First-principles data

| Compound | Symmetry | System | Method | Result |
|---|---|---|---|---|
| SnBeP2 | I-42d | point defect H_i | hybrid DFT (HSE06) | transition level above valence band (+1/-1) 1.20 eV; transition level below conduction band (+1/-1) 0.44 eV |
| w-aluminum nitride | - | (Ti_Al–Zn_Al) defect complex | DFT (r2SCAN) | transition level above valence band (+1/0) 0.06 eV; transition level above valence band (0/-1) 3.78 eV |
| chalcopyrite silver gallium selenide | - | point defect V_Ag | r2SCAN+rVV10 with HSE06 band edges | transition level above valence band (0/-1) 0.05 eV; transition level below conduction band (0/-1) 1.39 eV |
| 2H-molybdenum disulfide | P63/mmc | (V_Mo–H_i) defect complex | hybrid DFT (HSE06) | transition level above valence band (0/-1) 0.37 eV; transition level below conduction band (0/-1) 1.07 eV; transition level above valence band (-1/-2) 0.92 eV; transition level below conduction band (-1/-2) 0.51 eV |
| barium zinc pyrophosphate | P-1 | point defect H_i | r2SCAN with HSE06 band edges | transition level above valence band (+1/-1) 4.43 eV; transition level below conduction band (+1/-1) 2.08 eV |
| anatase titanium dioxide | I41/amd | point defect N_i | hybrid DFT (HSE06) | transition level above valence band (+5/+3) 1.58 eV; transition level below conduction band (+5/+3) 2.09 eV; transition level above valence band (+3/+2) 2.38 eV; transition level below conduction band (+3/+2) 1.29 eV |
| beta-MgMoO4 | C2/m | F on O's site, site 8j at 0.14 0.36 0.61 | r2SCAN with HSE06 band edges | transition level above valence band (+1/0) 3.51 eV; transition level below conduction band (+1/0) 1.68 eV |
| ZnCd4Se5 | R3m | point defect Al_Zn | hybrid DFT (HSE06) | transition level above valence band (+1/0) 1.55 eV; transition level below conduction band (+1/0) 0.02 eV |